Computed values

At the r²SCAN+rVV10 level, an N atom (in C4H12HfN2; bonded to 2 C and Hf) of the adsorbed product of the step O-H* + O-Hf(NMe2)3* → (O)2Hf(NMe2)2* + HNMe2 (earlier: Hf(NMe2)4 binds at O-H and loses NMe2 as HNMe2) on hydroxylated monoclinic HfO2(001), with 7.6 bridging OH per nm² (coverage 0.95 per nm²) (remark: the product may have lower forms) shows a distance from N to its nearest bonded C neighbour of 1.44 Å, a d$_{max}$(N–C) of 1.45 Å, a d(N–Hf) of 2.04 Å and a height h above the top non-H atom of the adsorbate-free slab of 2.8 Å. According to r²SCAN+rVV10, an N atom (in C6H17HfN2S; bonded to 2 C and Hf; one of 2 alike) of the adsorbed product of the step O-Hf(NEtMe)3* + H2S → O-Hf(NEtMe)2(SH)* + HNEtMe (earlier: Hf(NEtMe)4 binds at O-H and loses NEtMe as HNEtMe) on OH-terminated α-cristobalite SiO$_2$(101) bearing 4.9 single Si–OH groups per square nanometer (surface coverage 0.61 nm⁻²) (remark: the product may have lower forms) has a distance from N to its nearest bonded C neighbour of 1.45 Å, a d$_{max}$(N–C) of 1.46 Å, a d(N–Hf) of 2.01 Å and a height h above the top non-H atom of the adsorbate-free slab of 2.6 Å. At the r²SCAN+rVV10 level, an N atom (in C4H12NSi; bonded to 2 C and Si, and to Al of the surface) of reacted SiMe3(NMe2) (split into C4H12NSi (on Al and O) and CH3 (on Al)) on bare a-Al$_2$O$_3$ surface (surface coverage 0.90 nm⁻²) (remark: one small patch, and a learned potential made the glass; other products may be lower) shows a distance from N to its nearest bonded C neighbour of 1.47 Å, a d$_{max}$(N–C) of 1.48 Å, a d(N–Si) of 1.79 Å, a r(N_ads–Al_surf) of 2.20 Å and a height h above the top non-H atom of the adsorbate-free slab of 1.2 Å. According to r²SCAN+rVV10, an N atom (in C10H24N3W; bonded to 2 C and W) of reacted W(NtBu)2(NMe2)2 (split into C10H24N3W (on Mo) and C2H6N (on Mo)) on uncovered (110) face of molybdenum (surface coverage 0.65 nm⁻²) (remark: other products may be lower) has a distance from N to its nearest bonded C neighbour of 1.45 Å, a d$_{max}$(N–C) of 1.46 Å, a d(N–W) of 1.97 Å and a height h above the top non-H atom of the adsorbate-free slab of 3.5 Å. At the r²SCAN+rVV10 level, an N atom (bonded to 2 C and Si) of intact adsorbed SiH(NMe2)3 on bare (0001)-oriented β-Si$_3$N$_4$ surface (surface coverage 0.67 nm⁻²) (remark: the surface is metastable, as it has a lower form; at best metastable, as a reacted form is lower) shows a distance from N to its nearest bonded C neighbour of 1.45 Å, a d$_{max}$(N–C) of 1.46 Å, a d(N–Si) of 1.74 Å and a height h above the top non-H atom of the adsorbate-free slab of 3.8 Å.